Within DFT (r2SCAN), Ca$_{2}$MnOsO$_{6}$ (No. 11) is found to have a maximum local magnetic moment of 3.15 μB, a magnetization of 0.00 T and an energy of the lowest non-ferromagnetic order relative to the ferromagnetic state of -311.5 meV per magnetic atom. Within DFT (r2SCAN), Sr2MnGaO6 (Fm-3m) is found to have a maximum local magnetic moment of 2.38 μB, a magnetization of 0.40 T, a magnitude of the spin polarisation of the Fermi-level density of states of 18 % and an energy of the lowest non-ferromagnetic order relative to the ferromagnetic state of 38 meV per magnetic atom. PbYMn$_{2}$O$_{6}$ (No. 26) was studied in DFT (r2SCAN), where its maximum local magnetic moment equals 2.99 μB, its magnetization equals 0.72 T, its magnitude of the spin polarisation of the Fermi-level density of states equals 100 % and its energy of the lowest non-ferromagnetic order relative to the ferromagnetic state equals 31 meV per magnetic atom. Within r2SCAN+rVV10, Cs2Tl2IrO4 (C2/m) is found to have a maximum local magnetic moment of 1.13 μB, a magnetization of 0.00 T and an energy of the lowest non-ferromagnetic order relative to the ferromagnetic state of -25 meV per magnetic atom. Li5Ni3O8 (Cm) was studied in hybrid DFT (HSE06), where its maximum local magnetic moment equals 1.62 μB, its magnetization equals 0.00 T and its energy of the lowest non-ferromagnetic order relative to the ferromagnetic state equals -21 meV per magnetic atom. Within DFT (r2SCAN), Ca$_{3}$Tc$_{4}$Ru$_{2}$Si$_{6}$ (No. 139) is found to have a maximum local magnetic moment of 0.75 μB, a magnetization of 0.00 T, a magnitude of the spin polarisation of the Fermi-level density of states of 0.0 % and an energy of the lowest non-ferromagnetic order relative to the ferromagnetic state of -6 meV per magnetic atom. GaMoO$_{3}$ (No. 155) was studied in r2SCAN+U+rVV10, where its maximum local magnetic moment equals 1.69 μB and its magnetization equals 0.00 T. Na$_{2}$CuFe$_{3}$O$_{8}$ (No. 12) was studied in DFT (r2SCAN) (remark: the magnetic order is undecided), where its maximum local magnetic moment equals 2.98 μB, its magnetization equals 0.35 T and its energy of the lowest non-ferromagnetic order relative to the ferromagnetic state equals -57.8 meV per magnetic atom.